First-principles data

| compound | space group | system | method | relative change in the (001) interplanar spacing [%] |
|---|---|---|---|---|
| BaPbSn2O6 | P4/mmm | +1.6% biaxial strain in the (001) plane | DFT-PBE | -0.971 |
| tetragonal SnO | - | +1.5% biaxial strain in the (001) plane | rev-vdW-DF2 | -1.280 |
| Sn<sub>2</sub>Co | I4/mcm | +3% biaxial strain in the (001) plane | DFT-PBEsol | -1.641 |
| Cd<sub>4</sub>YPO<sub>4</sub> | P4/mmm | +2.4% biaxial strain in the (001) plane | DFT-PBE | -1.530 |
| CdF<sub>2</sub> | P4<sub>2</sub>/mnm | -1.2% biaxial strain in the (001) plane | DFT-PBEsol | 1.217 |
| Cu2MnGaSe4 | I-4 | -1.6% biaxial strain in the (001) plane | DFT-PBE | 2.075 |
| Hg<sub>3</sub>CdBr<sub>8</sub> | P-42m | +2% biaxial strain in the (001) plane | PBE+D3(BJ) | -3.370 |
| SnZnCu<sub>2</sub>S<sub>4</sub> | I-4 | +1% biaxial strain in the (001) plane | DFT-r2SCAN | -1.234 |
| TiZrNbHfO<sub>8</sub> | I-4 | +3.6% biaxial strain in the (001) plane | DFT-PBE | -2.314 |
| V5B2Si | I4/mcm | +2% biaxial strain in the (001) plane | DFT-r2SCAN | -1.049 |
| ZnMgO<sub>2</sub> | P-4m2 | -2% biaxial strain in the (001) plane | DFT-PBE | 2.918 |
| Ru<sub>4</sub>RbO<sub>8</sub> | I4/m | +1.2% biaxial strain in the (001) plane | DFT-PBEsol | -0.544 |